optPBE-vdW predicts that Sn3Bi6Sb2As in C2/m (remark: doubtful: the cell and its end members may not have kept one structure) has an energy of mixing from SnBi2Sb and SnBi2As in the R-3m structure of 3.119 meV/atom.